1. Nb₂MoCN₂ in P3m1, trigonal, V(Mo)[0], 24-atom cell: r²SCAN mean radial displacement of the defect's first coordination shell (positive outward) 0.119 Å, maximum host-atom displacement 0.132 Å
2. Cu₃Sn in Pm3̄m, cubic: HSE06 (remark: doubtful: it includes the strain energy of another functional's geometry) E_form -0.01 eV atom⁻¹ [experiment: Cu3Sn (phase not stated): formation enthalpy -30.1 kJ/mol]
3. CsLuTe₂ in R3̄m, rhombohedral: r2SCAN+SOC theoretical band gap 1.38 eV
4. CuGaSn (112̄0) in R3̄m, rhombohedral, 10.7 Å film: PET-OMAD-S (machine-learned potential) surface energy 0.69 J/m^2